First-principles data

Task: estimate the r²SCAN result for trigonal Te [P3121].
Answer: electron effective mass 0.09 electron masses
When Te (P3121) is measured, the electron mass is 0.08 m_e (density-of-states).

Q: What does r2SCAN+rVV10 give for monoclinic ordered MoS₀.₇₅Te₁.₂₅ [Cm, monoclinic]?
A: The formation energy is -0.5 eV per atom.

Task: estimate the LAK result for a free-standing 2D crystal of ordered In₀.₅Ga₀.₅S (remark: doubtful).
Answer: electron affinity 3.7 eV

Q: What does HSE give for Sn3SiO8 [Pmmm]?
A: The theoretical smallest direct gap is 2.568 eV.

Q: What does GGA-PBE give for orthorhombic InAlPSb [Pmm2, orthorhombic] (fixed InGaPSb cell)?
A: The bulk modulus is 52 GPa.

Q: What does r²SCAN give for trigonal VSiC₂ [P3m1, trigonal] (FM state)?
A: The volume is 11 Å³ per atom.

Q: What does GGA-PBE give for trigonal TiMoN₂ [P-3m1, trigonal]?
A: The formation energy is -1.0 eV per atom.

Task: estimate the HSE06@PBE result for Si2N2O [Cmc21] (-3% biaxial strain in the (001) plane).
Answer: theoretical smallest direct gap 7.021 eV